Simulation summary

We ran r2SCAN meta-GGA on K$_2$TiTeO$_6$ (space group Fm$\bar{3}$m, #225) and found that its onset of the high-absorption region (α ≥ 10/μm) is 3.258 eV, its reflectivity at 589 nm is 16.56 %, its refractive index n (λ = 589 nm) is 2.372, its k (589 nm) is 0.000, its refractive index n (λ = 193 nm) is 1.529 and its k (193 nm) is 0.600. When YScAs$_2$O$_8$ (space group I$\bar{4}$m2, #119) is calculated with DFT-LDA, the electron band mass is 0.53 m_0. When TaMoN2 (space group Cmc21) is calculated with DFT (PBEsol), the cell volume per atom is 10 A^3/atom. We ran rVV10 on ZrMoS$_4$ (space group Pm, #6) ((001)-plane biaxial strain: +3%) and found that its electronic density of states near the Fermi level (within about 0.2 eV) is 0.732 states/eV per atom, its energy difference ΔE with respect to the unstrained lattice is 21.19 meV atom⁻¹ and its direction-averaged in-plane stress σ$_{ip}$ (positive for tension) is 5.313 GPa. We ran PET-OMat-S (machine-learned potential) on In$_4$AuSb$_5$ (space group R3m, #160) and found that its Voigt–Reuss–Hill shear modulus is 9.85 GPa, its Young's modulus (Voigt–Reuss–Hill average) is 27.32 GPa, its c$_{11}$ is 60.10 GPa, its c$_{12}$ is 31.95 GPa, its c$_{13}$ is 29.43 GPa and its c$_{33}$ is 60.07 GPa. We ran r2SCAN+D3(BJ) on ordered SnS$_{0.5}$Se$_{0.5}$Te (space group P3m1, #156) ((0001)-plane biaxial strain: +1%) and found that its electronic density of states near the Fermi level (within about 0.2 eV) is 0.178 states/eV per atom, its energy difference ΔE with respect to the unstrained lattice is 1.698 meV atom⁻¹ and its direction-averaged in-plane stress σ$_{ip}$ (positive for tension) is 0.967 GPa. We ran PET-MAD-S 1.6 (machine-learned potential) on ordered Sc$_{0.5}$Ga$_{0.25}$Al$_{0.25}$N (space group P4/mmm, #123) (remark: without LO-TO splitting) and found that its highest optical phonon frequency at Γ is 747 cm-1. When Ni2AlGe (space group P4/mmm) is calculated with HISS, the electronic density of states near the Fermi level (within about 0.4 eV) is 0.191 states/eV per atom and the maximum phonon frequency at Γ (simulation cell) is 329.9 cm-1. When Ta$_2$V$_3$Mn (space group R$\bar{3}$m, #166) is calculated with MACE-MPA-0 (machine-learned potential) (remark: without LO-TO splitting), the highest optical phonon frequency at Γ is 252 cm-1. We ran HSE06 hybrid DFT on ordered MgMnSe$_{0.5}$Te$_{1.5}$ (space group P$\bar{4}$m2, #115) (in the unit cell of Mg$_2$Zn$_2$SeTe$_3$) and found that its net magnetization is 1.2 μB per atom. We ran DFT (PBEsol) on PbMgSSe (space group R3m, #160) (remark: doubtful) and found that its mean high-frequency relative permittivity is 10.13, its mean κ$_{lat}$ (T = 300 K) is 1.746 W/(m K), its in-plane (⊥ c) lattice thermal conductivity at room temperature is 1.692 W/(m K), its lattice thermal conductivity parallel to c (300 K) is 1.853 W/(m K), its isotopically pure lattice thermal conductivity κ$_{pure}$ at room temperature, averaged over x, y and z is 1.754 W/(m K) and its isotropically averaged refractive index n(λ → ∞) is 3.183. We ran MGGAC on the cesium lithium cerium chloride CsLi2CeCl6 (space group No. 148) and found that its largest local spin magnetic moment μ$_{spin}$ is 1.045 μ_B. We ran DFT-LDA on hexagonal diamond silicon ((11$\bar{2}$0)-plane biaxial strain: +1%) and found that its energy difference ΔE with respect to the unstrained lattice is 2.591 meV atom⁻¹ and its direction-averaged in-plane stress σ$_{ip}$ (positive for tension) is 2.140 GPa. When ordered Mg$_{0.75}$Zn$_{0.25}$O (space group C2/m, #12) (pressure: 3 GPa) is calculated with HSE06 hybrid DFT, the theoretical smallest valence-to-conduction band gap at the same k-point is 5.775 eV. We ran r2SCANh on Cs$_2$PbBr$_6$ (space group Fm$\bar{3}$m, #225) and found that its theoretical bandgap energy is 1.3 eV. We ran rigid-ion Morse (force field) on ordered Mg$_{0.25}$Zn$_{0.75}$O (space group P$\bar{4}$3m, #215) (under uniaxial strain of -4.5% in the [001] direction) and found that its energy difference ΔE with respect to the unstrained lattice is 2.456 meV atom⁻¹ and its uniaxial stress (tension positive) is -1.267 GPa.